- molecular O2 at an interstitial site in a-Ga-Zn-O (Ga:Zn atomic ratio 1:1): DFT (r2SCAN) (remark: a learned potential made the glass; not checked against measurements; it may sooner change its charge at most sites; a lower hop is often missed; one hop doesn't show how mobile it is) standard deviation of the lowest single-hop O2 migration barrier over void-adjacent sites in charge state 0 0.45 eV
- molecular N2 at an interstitial site in a-In-Ga-O (In:Ga atomic ratio 1:2): DFT (r2SCAN) (remark: a learned potential made the glass; not checked against measurements; a lower hop is often missed; one hop doesn't show how mobile it is) standard deviation of the lowest single-hop N2 migration barrier over void-adjacent sites in charge state 0 0.70 eV